{"compound": "ordered BaZr0.5Ti0.5O3", "space_group": "P4/mmm", "system": "+1.2% uniaxial strain along [110]", "method": "HSE06 hybrid DFT", "calculated direct band gap [eV]": 3.320}
{"compound": "ordered In0.4Al0.6N", "space_group": "R3m", "system": "+2% biaxial strain in the (0001) plane", "method": "DFT-LDA", "calculated energy gap [eV]": 1.1}
{"compound": "Bi2Te3", "system": "ultrathin sheet", "method": "DFT (PBE)", "lowest zone-centre optic mode frequency (negative when imaginary) [cm-1]": 35.03}
{"compound": "GaN2Y", "space_group": "R-3m", "method": "PET-MAD-S 1.6 (machine-learned potential)", "lowest zone-centre optic mode frequency (negative when imaginary) [cm-1]": 95.43}
{"compound": "ordered Mg0.75Cd0.25O", "space_group": "Pm-3m", "system": "at 6 GPa", "method": "HSE06@PBE", "calculated energy gap [eV]": 2.8}
{"compound": "ordered Sc0.75In0.25N", "space_group": "Cmmm", "method": "DFT (PBEsol)", "relative energy taking the C2/m atomic ordering with 46% unlike-species pairs as zero [meV/atom]": -5.136}
{"compound": "PbAl2ZrO6", "space_group": "I-42m", "system": "at 5 GPa", "method": "GLLB-SC", "calculated direct band gap [eV]": 4.391}
{"compound": "AlCu2Ir", "space_group": "R3m", "system": "at 5 GPa", "method": "DFT-LDA", "DOS near EF (about ±0.2 eV) [states/eV per atom]": 0.435}
{"compound": "GeS4Sb2", "space_group": "R-3m", "method": "rev-vdW-DF2", "ρ_calc [g cm⁻³]": 4.703, "average nearest-neighbor distance ⟨dNN⟩ [Å]": 2.547, "lattice parameter a [Å]": 3.481, "lattice parameter c [Å]": 44.86, "minimum Ge–neighbor distance d_min [Å]": 2.443}
{"compound": "rock salt SeSr", "space_group": "Fm-3m", "method": "GW (G₀W₀@LDA)", "calculated direct band gap [eV]": 3.959, "expt.": "smallest direct gap = 4.47 eV (NaCl type, single crystal, 2 K, direct gap at X point)"}
{"compound": "Co2NiPtSi4", "space_group": "Pm", "method": "PET-OMat-S (machine-learned potential)", "formation enthalpy [eV per atom]": -0.5}
{"compound": "hexagonal diamond Si", "system": "+2.4% uniaxial strain along [0001]", "method": "r2SCAN meta-GGA", "lowest zone-centre optic mode frequency (negative when imaginary) [cm-1]": 118.4}